Simulation summary

When CdMgSe₂ in P-4m2 (temperature: 300, carriers: electrons, doping: 19) is calculated with strained cells' stresses (r2SCAN+rVV10), the longitudinal modulus used as AMSET input is 73 GPa.
When SnZn₂₆O₂₇ in F-43m (temperature: 300, carriers: electrons, doping: 19) is calculated with r²SCAN, the longitudinal modulus used as AMSET input is 194 GPa.
When In₃CuSe₅ in P1 (temperature: 300, carriers: electrons, doping: 19) is calculated with strained cells' stresses (r2SCAN+rVV10), the longitudinal modulus used as AMSET input is 63 GPa.
We ran r²SCAN on Ba₃CoC₃N₃ in P6₃/m (temperature: 300, carriers: electrons, doping: 19) and found that its longitudinal modulus used as AMSET input is 89 GPa.